Computed values

NiFeO2 (C2/m)
functional: DFT-PBE
remark: doubtful
cell length c: 5.157 angstrom
⟨dNN⟩: 2.095 angstrom
minimum first-shell coordination distance d_min of O: 2.090 angstrom

Ca3SbN (Pm-3m), -2% uniaxial strain along [110]
functional: GW (G0W0@PBE)
calculated minimum direct energy gap: 0.708 eV

sodium indate (R-3m), uniaxially strained by +2% along [11-20], zero transverse strain
functional: revPBE+D3(BJ)
remark: doubtful
reciprocal of the direction-averaged inverse hole effective mass: 1.751 m₀

1T-hafnium(IV) sulfide, ε_biax = -1.2% in the (0001) plane
functional: PBE+D3(BJ)
cell length a: 3.555 angstrom
cell length c: 5.780 angstrom
volumetric mass density: 6.368 g/cc
⟨dNN⟩: 2.527 angstrom
minimum first-shell coordination distance d_min of Hf: 2.527 angstrom
longest Hf bond length in the first coordination shell: 2.527 angstrom
measured: unstrained HfS2 (CdI2 type, P-3m1): a = 3.635 Å; unstrained HfS2 (hexagonal, P-3m1): density 6.03 g/cm³ (theoretical density)